Calculated properties

compound	symmetry	case	theory	remark	top optical phonon [cm⁻¹]
Cs2HfCl4Br2	#12	+2% biaxial strain in the (100) plane	r2SCAN	without LO-TO splitting	304
Cu2ZrP2	#164	on the lattice of Cu2ZrAs2	PET-OMAD-S (machine-learned potential)	without LO-TO splitting	303
B2Ga2Al3P7	R3m	-	PBEsol	without LO-TO splitting	707
TiNbWAl	#99	-	HSE06	without LO-TO splitting	314